Simulation summary

Calculations on a Zn atom (neighbours O at 1.95, 2.01, 2.08, 2.09 and 2.33 Å; nearest metal Zn at 2.83 Å; 3.82 Å from the defect) at interstitial H (charge +1; as a hydroxyl; nearest metals In at 2.6 Å, Zn at 2.7 Å, In at 2.8 Å, In at 2.8 Å and Ga at 2.9 Å) in amorphous In-Ga-Zn oxide (In:Ga:Zn = 5:1:6) with r2SCAN (remark: such values missed their lab check; a learned potential made the glass) yield a ⁶⁷Zn NQCC (C_Q) of 30.6 MHz and an asymmetry η_Q of the quadrupole coupling tensor of 0.50.

With r2SCAN, we obtain for a Zn atom (bonded to 3 O and 1 H; to 4 O without the defect; 1.68 Å from the defect) at an O vacancy with one H 4.0 Å away (charge -1; as H on metal; the missing O was bonded to 4 Zn; the metals nearest to the vacant site are In at 1.9 Å, Zn at 2.0 Å, Zn at 2.0 Å, Zn at 2.0 Å and In at 3.2 Å) in amorphous In-Zn mixed oxide with a molar In-to-Zn ratio of 1:5 (remark: such values missed their lab check; a learned potential made the glass; it may ionize in a larger cell; metals trap two of the electrons, and in HSE06 such forms are almost never as stable as charge +1) a ⁶⁷Zn NQCC (C_Q) of 13.5 MHz and an asymmetry η_Q of the quadrupole coupling tensor of 0.65.

Calculations on a Zn atom (bonded to 4 O; 2.20 Å from the defect) at an O vacancy holding one H (charge +1; as H on metal; the missing O was bonded to 2 In and 2 Zn; nearest metals Zn at 2.2 Å, Zn at 2.3 Å, In at 2.3 Å, In at 2.6 Å and In at 3.0 Å) in amorphous In-Zn mixed oxide with a molar In-to-Zn ratio of 2:1 with HSE06 on r2SCAN geometries (remark: such values missed their lab check; a learned potential made the glass) yield a ⁶⁷Zn NQCC (C_Q) of 25.5 MHz.

With r2SCAN, we obtain for a Zn atom (bonded to 4 O; 3.92 Å from the defect) at an O vacancy (charge 0; the missing O was bonded to 2 Ga and 1 Zn; nearest metals Ga at 1.7 Å, Zn at 1.9 Å, Ga at 2.9 Å, Ga at 3.0 Å and Ga at 3.6 Å) in amorphous Ga-Zn mixed oxide with a molar Ga-to-Zn ratio of 1:1 (remark: such values missed their lab check; a learned potential made the glass; includes a lasting rearrangement of the glass) a ⁶⁷Zn NQCC (C_Q) of 15.1 MHz and an asymmetry η_Q of the quadrupole coupling tensor of 0.81.

Calculations on a Zn atom (bonded to 4 O; 3.20 Å from the defect) at an O vacancy holding one H (charge +1; as H on metal; the missing O was bonded to 1 Ga and 3 Zn; nearest metals Ga at 1.9 Å, Zn at 2.0 Å, Zn at 2.5 Å, Zn at 2.6 Å and Zn at 3.5 Å) in amorphous Ga-Zn mixed oxide with a molar Ga-to-Zn ratio of 1:2 with HSE06 on r2SCAN geometries (remark: such values missed their lab check; a learned potential made the glass) yield a ⁶⁷Zn NQCC (C_Q) of -24.1 MHz.

With r2SCAN with semicore states, we obtain for a Zn atom (bonded to 4 O at 1.91 to 2.02 Å) in amorphous Ga-Zn mixed oxide with a molar Ga-to-Zn ratio of 2:1 (no defects, quench #6) (remark: such values missed their lab check; a learned potential made the glass) a ⁶⁷Zn NQCC (C_Q) of -15.8 MHz.

Calculations on a Zn atom (bonded to 4 O; 2.56 Å from the defect) at an O vacancy holding one H (charge -1; as H on metal; the missing O was bonded to 2 In and 2 Zn; nearest metals In at 1.9 Å, Zn at 2.1 Å, Zn at 2.1 Å, In at 2.2 Å and Zn at 3.5 Å) in amorphous In-Zn mixed oxide with a molar In-to-Zn ratio of 1:2 with HSE06 on r2SCAN geometries (remark: such values missed their lab check; a learned potential made the glass; it may ionize in a larger cell; metals trap two of the electrons, and in HSE06 such forms are almost never as stable as charge +1) yield a ⁶⁷Zn NQCC (C_Q) of -18.5 MHz.

Calculations on a Zn atom (bonded to 4 O; 3.73 Å from the defect) at interstitial H (charge -1; as H on metal; nearest metals Zn at 1.6 Å, Zn at 1.7 Å, In at 3.0 Å, Zn at 3.0 Å and In at 3.1 Å) in amorphous In-Zn oxide (In:Zn = 1:3) with HSE06 on r2SCAN geometries (remark: such values missed their lab check; a learned potential made the glass; the structure isn't a minimum in HSE06; usually not the lowest form at this charge) yield a ⁶⁷Zn NQCC (C_Q) of 23.1 MHz.

With HSE06 on r2SCAN geometries, we obtain for a Zn atom (neighbours O at 1.87, 1.88 and 1.96 Å; nearest metal Zn at 2.86 Å; 2.35 Å from the defect) at an O vacancy (charge +2; the missing O was bonded to 1 Ga and 2 Zn; nearest metals Zn at 2.1 Å, Zn at 2.3 Å, Ga at 2.9 Å, Zn at 3.1 Å and Zn at 3.2 Å) in amorphous In-Ga-Zn oxide (In:Ga:Zn = 1:1:4) (remark: such values missed their lab check; a learned potential made the glass) a ⁶⁷Zn NQCC (C_Q) of 50.7 MHz and an asymmetry η_Q of the quadrupole coupling tensor of 0.41.

With r2SCAN, we obtain for a Zn atom (bonded to 4 O; 2.77 Å from the defect) at interstitial H (charge +1; as a hydroxyl; nearest metals Zn at 2.3 Å, Zn at 2.4 Å, Zn at 2.8 Å, Zn at 2.9 Å and In at 2.9 Å) in In-Ga-Zn oxide (amorphous, 1:3:6 metal atomic ratio) (remark: such values missed their lab check; a learned potential made the glass) a ⁶⁷Zn NQCC (C_Q) of 19.6 MHz and an asymmetry η_Q of the quadrupole coupling tensor of 0.12.

With HSE06 on r2SCAN geometries, we obtain for a Zn atom (bonded to 4 O; 3.48 Å from the defect) at an O vacancy holding one H (charge -1; as H on metal; the missing O was bonded to 2 In and 2 Zn; nearest metals Zn at 1.9 Å, In at 2.1 Å, Zn at 2.7 Å, In at 3.0 Å and Ga at 3.2 Å) in In-Ga-Zn oxide (amorphous, 1:1:2 metal atomic ratio) (remark: such values missed their lab check; a learned potential made the glass; metals trap two of the electrons, and in HSE06 such forms are almost never as stable as charge +1) a ⁶⁷Zn NQCC (C_Q) of -25.0 MHz.

With HSE06 on r2SCAN geometries, we obtain for a Zn atom (bonded to 4 O; 3.67 Å from the defect) at an O vacancy with one H 4.4 Å away (charge -1; as H on metal; the missing O was bonded to 3 In; the metals nearest to the vacant site are In at 1.5 Å, In at 2.2 Å, Ga at 2.5 Å, In at 2.7 Å and In at 3.5 Å) in In-Ga-Zn oxide (amorphous, 3:1:2 metal atomic ratio) (remark: such values missed their lab check; a learned potential made the glass; it may ionize in a larger cell; metals trap two of the electrons, and in HSE06 such forms are almost never as stable as charge +1; includes a lasting rearrangement of the glass) a ⁶⁷Zn NQCC (C_Q) of -12.8 MHz.

Calculations on a Zn atom (bonded to 4 O; 3.69 Å from the defect) at an O vacancy holding one H (charge +1; as H on metal; the missing O was bonded to 2 In and 2 Zn; nearest metals Zn at 2.0 Å, In at 2.3 Å, In at 2.3 Å, Zn at 3.0 Å and Zn at 3.1 Å) in In-Ga-Zn oxide (amorphous, 2:1:3 metal atomic ratio) with r2SCAN (remark: such values missed their lab check; a learned potential made the glass) yield a ⁶⁷Zn NQCC (C_Q) of 28.8 MHz and an asymmetry η_Q of the quadrupole coupling tensor of 0.13.

With r2SCAN with semicore states, we obtain for a Zn atom (bonded to 4 O at 1.90 to 2.09 Å) (the lower in coupling of 2 such) in amorphous Ga-Zn mixed oxide with a molar Ga-to-Zn ratio of 1:5 (no defects, quench #5) (remark: such values missed their lab check; a learned potential made the glass) a ⁶⁷Zn NQCC (C_Q) of -26.9 MHz.

Calculations on a Zn atom (bonded to 4 O at 1.91 to 2.10 Å) in amorphous In-Zn oxide (In:Zn = 1:1) (defect-free, quenched sample 7) with r2SCAN with semicore states (remark: such values missed their lab check; a learned potential made the glass) yield a ⁶⁷Zn NQCC (C_Q) of 25.9 MHz.

With LAK on r2SCAN geometries, we obtain for a Zn atom (neighbours O at 1.91, 1.93 and 2.02 Å; H at 1.82 Å; nearest metal Zn at 3.00 Å; 1.82 Å from the defect) at interstitial H (charge -1; as H on metal; nearest metals Zn at 1.8 Å, In at 2.0 Å, Zn at 2.0 Å, Ga at 3.1 Å and Zn at 3.6 Å) in In-Ga-Zn oxide (amorphous, 1:3:2 metal atomic ratio) (remark: such values missed their lab check; a learned potential made the glass; usually not the lowest form at this charge; includes a lasting rearrangement of the glass) a ⁶⁷Zn NQCC (C_Q) of 22.0 MHz and an asymmetry η_Q of the quadrupole coupling tensor of 0.66.

With LAK on r2SCAN geometries, we obtain for a Zn atom (neighbours O at 1.86, 1.93, 2.05 and 2.08 Å; nearest metal In at 2.84 Å; 2.71 Å from the defect) at an O vacancy (charge +2; the missing O was bonded to 2 Ga and 2 Zn; nearest metals Ga at 1.7 Å, Zn at 2.1 Å, Ga at 2.5 Å, Zn at 2.7 Å and Ga at 3.1 Å) in low-density a-InGaZnO4 model with ρ = 4.75 g·cm⁻³ (remark: such values missed their lab check; a learned potential made the glass; includes a lasting rearrangement of the glass) a ⁶⁷Zn NQCC (C_Q) of -26.6 MHz and an asymmetry η_Q of the quadrupole coupling tensor of 0.68.

Calculations on a Zn atom (bonded to 4 O; 3.88 Å from the defect) at an O vacancy with one H 2.2 Å away (charge -1; as H on metal; the missing O was bonded to 3 In and 1 Ga; the metals nearest to the vacant site are Ga at 1.6 Å, In at 2.2 Å, In at 2.5 Å, In at 2.5 Å and Ga at 3.4 Å) in In-Ga-Zn oxide (amorphous, 2:1:2 metal atomic ratio) with r2SCAN (remark: such values missed their lab check; a learned potential made the glass; it may ionize in a larger cell; metals trap two of the electrons, and in HSE06 such forms are almost never as stable as charge +1) yield a ⁶⁷Zn NQCC (C_Q) of 17.6 MHz and an asymmetry η_Q of the quadrupole coupling tensor of 0.82.

Calculations on a Zn atom (bonded to 4 O; 3.28 Å from the defect) at interstitial H (charge -1; as H on metal; nearest metals Ga at 1.6 Å, Ga at 2.7 Å, Zn at 2.7 Å, Zn at 3.0 Å and Zn at 3.3 Å) in In-Ga-Zn oxide (amorphous, 1:2:1 metal atomic ratio) with LAK on r2SCAN geometries (remark: such values missed their lab check; a learned potential made the glass; usually not the lowest form at this charge) yield a ⁶⁷Zn NQCC (C_Q) of 41.9 MHz.